Simulation summary

Crystal  Space group  System  expt.  Functional  Remark  Result
FeSi-type RuSi  P213  at 300 K  -  r2SCAN  -  median free path (heat carriers) 69 nm; median speed (heat carriers) 3.6 km/s; median lifetime (heat carriers) 16 ps
MnInAlTe4  I-4, no. 82  -  -  r²SCAN+rVV10 and PBEsol+U  -  strongest infrared line 314 cm-1; strongest infrared line's intensity 463 km/mol; total infrared intensity 1343 km/mol; highest polar longitudinal frequency 324 cm-1
LiCu2P2  I4/mmm, no. 139  -  -  r2SCAN  -  resistivity rise at 300 K 0.38 % per K; resistivity at 77 K 1.4 μΩ cm; resistivity of 8nm wire along best of three axes at 300 K 27 μΩ cm; current weighted mean free path at 300 K 18 nm; Drude lifetime at 300 K 20 fs; electronic thermal conductivity by Wiedemann Franz at 300 K 73 W/(m K)
RhF3  R-3c, no. 167  -  -  r2SCAN  -  mean longitudinal polar phonon 74 meV
BaVSbO6  P-31c, no. 163  -  -  r2SCAN  -  electronic permittivity 4.32; ionic permittivity 20.5; refractive index 2.08; birefringence 0.342; reflectance below the gap 0.123; electronic polarisability 16.8 Å³ per formula unit
LiBa4CuO4(CO3)2  I-42m, no. 121  -  -  r2SCAN  -  mean on site force constant (Li) 27 N/m; mean on site force constant (Ba) 111 N/m; mean on site force constant (Cu) 397 N/m; mean on site force constant (C) 870 N/m; mean on site force constant (O) 277 N/m
alpha-Ta2C  P-3m1  at 300 K  -  r2SCAN  -  median speed (heat carriers along the best direction) 1.5 km/s; median lifetime (heat carriers along the best direction) 110 ps
Ba2SrUO6  P2_1/c, no. 14  -  -  r2SCAN  -  strongest Raman line 713 cm-1; strongest Raman line percent of area 24; strongest Raman line efficiency 160 ×10⁻⁹ per cm per sr; total Raman efficiency 660 ×10⁻⁹ per cm per sr; mean electronic permittivity 3.89
CaCu(SeO3)2  C2/c, no. 15  -  -  r2SCAN  -  rms displacement at 298 K (Se, a) 0.109 Å; rms displacement at 298 K (Se, b) 0.086 Å; rms displacement at 298 K (Se, c) 0.092 Å; rms displacement at 298 K (O, a) 0.136 Å; rms displacement at 298 K (O, b) 0.102 Å; rms displacement at 298 K (O, c) 0.106 Å
Ni2Sc2O7  Fd-3m, no. 227  mobile electrons  -  r²SCAN+U + spin-orbit coupling  The undoped crystal's own electrons and holes change the coefficient by 10 μV/K or more up to 10¹⁹ per cm³ at 900 K, and the second set's often at heavier doping and lower temperature too. Those values hang on the gap, and on giving electrons and holes the same relaxation time. HSE06 gives these bands a gap of 1.99 eV  highest power factor over relaxation time (300 K) 8.2 ×10¹⁰ W/(m K² s); highest power factor over relaxation time (600 K) 20 ×10¹⁰ W/(m K² s); highest power factor over relaxation time (900 K) 33 ×10¹⁰ W/(m K² s)
BiTeO4  C2, no. 5  -  -  r2SCAN  signs depend on the cell's orientation  piezoelectric strain coefficient (d34) 12.3 pC/N; piezoelectric strain coefficient (d36) -17.3 pC/N
Hg3TeS2  Cc, no. 9  -  -  r²SCAN + spin-orbit coupling  The undoped crystal's own electrons and holes change the coefficient by 10 μV/K or more up to 10¹⁹ per cm³ at 300 K, up to 10²⁰ at 600 K and up to 10²⁰ at 900 K, and the second set's often at heavier doping and lower temperature too. Those values, of which some even have their sign reversed, hang on the gap, and on giving electrons and holes the same relaxation time. r2SCAN usually makes a gap too narrow  undoped Seebeck coefficient (300 K) -68 μV/K; undoped Seebeck coefficient (600 K) -58 μV/K; undoped Seebeck coefficient (900 K) -53 μV/K
ordered Ga0.5Al0.5N  Pmc2_1, no. 26  -  -  r2SCAN  -  highest polar longitudinal frequency 848 cm-1
Ti3O3N2  Cmcm, no. 63  -  -  r2SCAN  -  strongest infrared line 410 cm-1; strongest infrared line's intensity 7609 km/mol; total infrared intensity 19634 km/mol; highest polar longitudinal frequency 839 cm-1
FeO  C2/c, no. 15  -  FeO (Fm-3m): linear thermal expansion coefficient 12.2 10⁻⁶/K (293 to 773 K)  r²SCAN+U  -  mean linear thermal expansion (100 K) 5.0 ppm/K; mean linear thermal expansion (200 K) 9.4 ppm/K; mean linear thermal expansion (300 K) 11.0 ppm/K; mean linear thermal expansion (400 K) 11.8 ppm/K; mean linear thermal expansion (500 K) 12.2 ppm/K; mean linear thermal expansion (700 K) 12.5 ppm/K
Ti2VO4  Fdd2, no. 43  temp. 600 K  -  r²SCAN+U  -  frequency below which heat is carried in 100 nm grains (50%) 106 cm-1; frequency below which heat is carried in 100 nm grains (90%) 274 cm-1
CaMnSi2O6  C2/c  at 300 K  -  r²SCAN+U  -  lattice thermal conductivity 5.4 W/(m K); isotopically pure lattice thermal conductivity 5.4 W/(m K); lattice thermal conductivity in 100 nm grains 4.2 W/(m K); lattice thermal diffusivity 2.2 mm²/s; isochoric heat capacity 2.45 MJ/(m³ K); heat capacity weighted anharmonic linewidth percent of frequency 1.8
ordered HgSe0.2S0.8  P3m1, no. 156  -  -  r²SCAN+rVV10  -  nearest neighbours (Hg–S) 2.54 Å; nearest neighbours (Hg–Se) 2.63 Å
Ca2Sb2O7  Fd-3m, no. 227  temp. 300 K  -  r2SCAN  -  frequency below which heat is carried in 100 nm grains (50%) 109 cm-1; frequency below which heat is carried in 100 nm grains (90%) 292 cm-1
VN  I4_1md, no. 109  -  -  r²SCAN + spin-orbit coupling  The undoped crystal's own electrons and holes change the coefficient by 10 μV/K or more up to 10¹⁹ per cm³ at 300 K, up to 10²⁰ at 600 K and up to 10²⁰ at 900 K, and the second set's often at heavier doping and lower temperature too. Those values hang on the gap, and on giving electrons and holes the same relaxation time. r2SCAN usually makes a gap too narrow. HSE06 gives these bands a gap of 0.34 eV  undoped carriers of each sign (300 K) 4.8e+18 per cm³; undoped carriers of each sign (600 K) 3.8e+19 per cm³; undoped carriers of each sign (900 K) 1.2e+20 per cm³
V2OF5  P1  at 600 K  -  r²SCAN+U  -  frequency below which heat is carried (50%) 86 cm-1; frequency below which heat is carried (90%) 288 cm-1
Lu6WO12  R-3, no. 148  -  -  r2SCAN  -  rms displacement along one axis (O, 0 K) 5.5 pm; rms displacement along one axis (O, 300 K) 8.0 pm; rms displacement along one axis (Lu, 0 K) 3.0 pm; rms displacement along one axis (Lu, 300 K) 6.8 pm; rms displacement along one axis (W, 0 K) 2.6 pm; rms displacement along one axis (W, 300 K) 5.6 pm
LiTiP2O7  P21  -  -  r²SCAN+U and HSE06  -  largest shear thickness coupling k2 1.1 %; largest clamped film e31f 0.34 C/m²; largest harvesting figure 2.0 GPa
inverse spinel NiIn2S4  Imma, no. 74  temp. 600 K  -  r2SCAN  -  frequency below which heat is carried (50%) 38 cm-1; frequency below which heat is carried (90%) 101 cm-1
ABW-type CsAlSiO4  -  -  -  r2SCAN  -  largest longitudinal e 0.22 C/m²; size of hydrostatic d 0.6 pC/N; largest thickness coupling k2 0.6 %; largest clamped film e31f 0.35 C/m²; largest harvesting figure 1.9 GPa
K3Ni2F7  I4/mmm  at 300 K  -  r²SCAN+U  -  cubic forces at classical thermal displacements percent of harmonic 23; four phonon percent of heat carrying phonons scattering 18; tunnelling percent of conductivity 14
Ta2Si  I4/mcm  Ta 4f core level, reference: tantalum, in space group 229  -  r2SCAN  -  binding energy from the Fermi level 22.54 eV; binding energy shift 0.94 eV; initial state part of the shift 0.87 eV; screening part of the shift 0.08 eV
Li2MgSi  P-43m  -  -  HSE06  -  electronic permittivity 14.3; refractive index 3.78; birefringence 0.000; reflectance below the gap 0.339; electronic polarisability 12.5 Å³ per formula unit
ordered Cd0.2Zn0.8Se  I-4m2, no. 119  mobile electrons  -  HSE06 + spin-orbit coupling  -  Seebeck coefficient at 300 K (doping 1e+18 per cm³) -236 μV/K; Seebeck coefficient at 300 K (doping 1e+19 per cm³) -83 μV/K; Seebeck coefficient at 300 K (doping 1e+20 per cm³) -22 μV/K
InGe2NbO8  I-4m2  -  -  r2SCAN  signs depend on the cell's orientation  Pockels coefficient (r51) -4.22 pm/V; Pockels coefficient (r13) -0.81 pm/V
h-BN  P6_3/mmc, no. 194  -  -  r²SCAN+rVV10  -  isochoric specific heat at 298 K 0.781 J/(g K)
Li2TlPdBr6  P-1, no. 2  -  -  r²SCAN+rVV10 and PBEsol+U  -  static permittivity 13.4